{"formula": "ZnNi2MoP3", "sg": "Pm, #6", "xc": "r2SCAN+rVV10", "volume [Å³ per atom]": 13}
{"formula": "Cu3YGe2", "sg": "P4/nmm, #129", "xc": "DFT (r2SCAN)", "volume [Å³ per atom]": 16}